First-principles data

According to r2SCAN + Landauer transport, the CsCl-type NiAl Σ3 (111)[11̄0] symmetric tilt boundary with Cl replacing Ni (boundary loaded with 3.52 solute atoms per nm²) (remark: this method missed its lab check on pure metals' clean boundaries; the solute changed the boundary's structure; may not be converged) has an impurity-induced excess boundary resistance (resistance × area) of 1.3 fΩ m², a Sharvin-corrected specific resistance of 2.00 fΩ m², an average reflection probability R of 68.4 % and a conductance per area from the Landauer formula of 0.3418 ×10¹⁵ S/m².
According to ωB97M-V/SMD//B3LYP-D4, Si(OCH₂CH₃)₃-OCH₂CH₃ dissolved in water (before the bond indicated by the dash is attacked) has a Si-O Wiberg bond order (bond to the leaving group) of 0.75, an IAO partial charge of the central Si of 1.89 e, a leaving-oxygen IAO charge of -0.76 e, a HOMO level of -10.407 eV and an orbital energy of the possibly diffuse LUMO of 1.136 eV.